At the WC level, tetragonal AgBr2H (I4/mcm) shows a lowest zone-centre optic mode frequency (negative when imaginary) of 10.03 cm^-1.

According to PBEsol, orthorhombic ordered Na0.75Li0.25Se (Amm2) has a lowest zone-centre optic mode frequency (negative when imaginary) of -48.25 cm^-1.

According to r2SCAN, tetragonal AgC2Rb (P42/mmc) has a lowest zone-centre optic mode frequency (negative when imaginary) of 28.73 cm^-1.

At the PET-OMat-S (machine-learned potential) level, CaZn5Se6 (C2/m) shows a lowest zone-centre optic mode frequency (negative when imaginary) of -35.47 cm^-1.

At the PET-MAD-S 1.6+D3(BJ) (machine-learned potential) level, trigonal AsITe (P3m1) shows a lowest zone-centre optic mode frequency (negative when imaginary) of 68.37 cm^-1.

According to HSE06+D3(BJ), monoclinic C2H4N2S2 (P21/c) (at 1 gigapascals) has a lowest zone-centre optic mode frequency (negative when imaginary) of 68.42 cm^-1.

At the PET-OMat-S (machine-learned potential) level, monoclinic potassium tetrachloroplumbate(II) (C2/m) shows a lowest zone-centre optic mode frequency (negative when imaginary) of 46.07 cm^-1.

According to PET-OMat-S (machine-learned potential), trigonal NaP2TlZn2 (P-3m1) has a lowest zone-centre optic mode frequency (negative when imaginary) of 39.74 cm^-1.

According to HSE06+D3, orthorhombic carbon dioxide (Pbcn) (under biaxial strain of -2.25% in the (100) plane, other dimensions fixed) has a lowest zone-centre optic mode frequency (negative when imaginary) of 21.53 cm^-1.

According to PBEsol, orthorhombic Co3CuNi2Ta2 (Cmmm) has a lowest zone-centre optic mode frequency (negative when imaginary) of 119.0 cm^-1.

According to LDA, tetragonal MnPd2Pt (P4/mmm) has a lowest zone-centre optic mode frequency (negative when imaginary) of 135.3 cm^-1.

According to rVV10, monoclinic C8H8BrNO2 (P21) (at 1 gigapascals) has a lowest zone-centre optic mode frequency (negative when imaginary) of 31.95 cm^-1.

According to MACE-MPA-0 (machine-learned potential), hexagonal FeIn5Y3 (P-62m) (remark: not the ground state) has a lowest zone-centre optic mode frequency (negative when imaginary) of 67.27 cm^-1.

According to MACE-MPA-0 (machine-learned potential), tetragonal Ge2MnRuSc (I-4m2) has a lowest zone-centre optic mode frequency (negative when imaginary) of 96.82 cm^-1.

At the LDA level, AuIn3P2Te2 (P-4m2) shows a lowest zone-centre optic mode frequency (negative when imaginary) of 14.52 cm^-1.

According to rVV10, monoclinic C20H12As4S4 (C2/c) has a lowest zone-centre optic mode frequency (negative when imaginary) of 12.42 cm^-1.

At the PET-OMAD-S (machine-learned potential) level, monoclinic AuSSb (C2/m) shows a lowest zone-centre optic mode frequency (negative when imaginary) of 50.98 cm^-1.

At the PET-OMAD-S (machine-learned potential) level, monoclinic CaCs2S4Zn2 (C2/m) shows a lowest zone-centre optic mode frequency (negative when imaginary) of 29.27 cm^-1.

At the PET-OMAD-S (machine-learned potential) level, BaAg2Ga (R-3m) shows a lowest zone-centre optic mode frequency (negative when imaginary) of 31.68 cm^-1.

According to PBEsol, CoPt4Zn (P4/mmm) has a lowest zone-centre optic mode frequency (negative when imaginary) of 61.39 cm^-1.

At the PET-OMAD-S (machine-learned potential) level, tetragonal Al3GeIr4Rh4Zn4 (P-42m) shows a lowest zone-centre optic mode frequency (negative when imaginary) of 96.51 cm^-1.

At the PBEsol level, rhombohedral Hg4Mg3Se7 (R3m) shows a lowest zone-centre optic mode frequency (negative when imaginary) of 15.46 cm^-1.

At the PET-OMat-S (machine-learned potential) level, orthorhombic In2SSe2 (Immm) shows a lowest zone-centre optic mode frequency (negative when imaginary) of -55.57 cm^-1.

At the HSE06+D3(BJ) level, triclinic C16H12N2O8PtS4 (P-1) (remark: doubtful: the cell isn't fully relaxed) shows a lowest zone-centre optic mode frequency (negative when imaginary) of 50.78 cm^-1.

According to rigid-ion Morse (force field), Ba3SnO5 (P-43m) has a lowest zone-centre optic mode frequency (negative when imaginary) of 56.92 cm^-1.

According to PET-OMat-S (machine-learned potential), orthorhombic Au2Pd3Ti (Cmmm) has a lowest zone-centre optic mode frequency (negative when imaginary) of 82.69 cm^-1.

At the PET-OMat-S (machine-learned potential) level, tetragonal IrPrSi (P4/nmm) shows a lowest zone-centre optic mode frequency (negative when imaginary) of 106.3 cm^-1.

At the r2SCAN level, orthorhombic Cu7Pt5 (Cmmm) shows a lowest zone-centre optic mode frequency (negative when imaginary) of 49.17 cm^-1.

According to PET-MAD-S 1.6 (machine-learned potential), tetragonal BIn3Sb4 (P4/mmm) has a lowest zone-centre optic mode frequency (negative when imaginary) of -353.1 cm^-1.

According to SevenNet-l3i5 (machine-learned potential), monoclinic AgAl5Co2Ni2 (P2/m) has a lowest zone-centre optic mode frequency (negative when imaginary) of 76.93 cm^-1.

At the HSE06 level, rhombohedral Co3IrTaW (R3m) shows a lowest zone-centre optic mode frequency (negative when imaginary) of -46.48 cm^-1.

According to SevenNet-l3i5 (machine-learned potential), Pb5Sn2Se2Te5 (R3m) has a lowest zone-centre optic mode frequency (negative when imaginary) of 20.27 cm^-1.